Calculated properties

Task: estimate the DFT-r2SCAN result for PtP2 [Pnnm, orthorhombic].
Answer: hole mass (along a) 0.14 m_e, hole mass (along c) 0.19 m_e and hole mass (along b) 0.66 m_e

Task: estimate the DFT-r2SCAN result for Au2PtMg3Sc3 [P-62m, hexagonal].
Answer: resistivity times mean free path along worst axis 27.7 ×10⁻¹⁶ Ω m²

Q: What does DFT-r2SCAN give for BaNaBO3 [C2/m, monoclinic]?
A: The elastic constant (C44) is 7.3 GPa, the elastic constant (C55) is 29.7 GPa, the elastic constant (C66) is 54.9 GPa, the elastic constant (C15) is -6.3 GPa, the elastic constant (C25) is -3.1 GPa and the elastic constant (C35) is 1.5 GPa.

Task: estimate the DFT-r2SCAN result for Zr6Ir5Pd [P2/m].
Answer: volume 17.9 Å³/atom

Q: What does DFT-r2SCAN give for BaTaS3 [Pnma]?
A: The field gradient Vzz (Ba) is 2.46 ×10²¹ V/m², the field gradient's asymmetry (Ba) is 0.79, the quadrupole coupling size (Ba) is 14.0 MHz and the highest NQR line (Ba) is 7.70 MHz.

Task: estimate the DFT-r2SCAN result for Ni4Mg2C [I4_1/amd, tetragonal].
Answer: colour CIELAB (L*) 78, colour CIELAB (a*) -1, colour CIELAB (b*) 11 and colour CIELAB (C*) 11

Task: estimate the DFT-r2SCAN result for LuRe2 [P63/mmc].
Answer: states at the Fermi level per eV per atom of its element (Lu 5d) 0.36, states at the Fermi level per eV per atom of its element (Lu 4f) 0.010 and states at the Fermi level per eV per atom of its element (Re 5d) 0.72

Task: estimate the DFT-r2SCAN result for PtPdLi2H6 [R-3, rhombohedral].
Answer: formation energy -0.36 eV/atom

Task: estimate the DFT-r2SCAN result for Ga2Au2MgY [P-3m1, trigonal].
Answer: field gradient Vzz (Y) -1.76 ×10²¹ V/m², field gradient's asymmetry (Y) 0.00, field gradient Vzz (Mg) 0.04 ×10²¹ V/m², field gradient Vzz (Ga) 10.4 ×10²¹ V/m², field gradient's asymmetry (Ga) 0.00 and quadrupole coupling size (Ga) 43.0 MHz

Q: What does DFT-r2SCAN give for Al3CuPd12 [P4/mmm, tetragonal]?
A: The field gradient Vzz (Cu) is 0.28 ×10²¹ V/m², the field gradient's asymmetry (Cu) is 0.00, the quadrupole coupling size (Cu) is 1.50 MHz and the highest NQR line (Cu) is 0.752 MHz.

Q: What does DFT-r2SCAN give for AuLaGe3 [I4mm, tetragonal]?
A: The mean Bader basin volume (La) is 22.9 Å³, the mean Bader basin volume (Au) is 24.2 Å³ and the mean Bader basin volume (Ge) is 19.8 Å³.

Task: estimate the DFT-r2SCAN result for Mg14SnSi [P-6m2].
Answer: absorption of a small sphere in water (400 to 700 nm) 6.2 μm²/μm³ and absorption of a small sphere in water (700 to 1350 nm) 1.7 μm²/μm³

Q: What does DFT-r2SCAN give for Sc5Ge2Sb2 [Cmce, orthorhombic]?
A: The states at the Fermi level is 0.76 per eV per atom.

Task: estimate the DFT-r2SCAN result for PdMn2N [R-3m, rhombohedral].
Answer: field gradient Vzz (Mn) -1.20 ×10²¹ V/m², field gradient's asymmetry (Mn) 0.71, quadrupole coupling size (Mn) 9.58 MHz, highest NQR line (Mn) 2.66 MHz, field gradient Vzz (N) 1.07 ×10²¹ V/m² and field gradient's asymmetry (N) 0.87

Task: estimate the r²SCAN+rVV10 result for Tl2NbSCl5 [I4mm].
Answer: electrons per atom (filled shells, Tl 6s) 2.0, band centre from the valence band top (filled shells, Tl 6s) -3.15 eV, electrons per atom (filled shells, Tl 6p) 0.7, electrons per atom (filled shells, Nb 4d) 3.6, electrons per atom (filled shells, S 3p) 4.3 and band centre from the valence band top (filled shells, S 3p) -1.26 eV

Task: estimate the r²SCAN+U result for Ni15O28 [P1, triclinic].
Answer: electrons per atom (filled shells, Ni 3d) 8.0, band centre from the valence band top (filled shells, Ni 3d) -4.22 eV, electrons per atom (filled shells, O 2p) 4.8 and band centre from the valence band top (filled shells, O 2p) -3.79 eV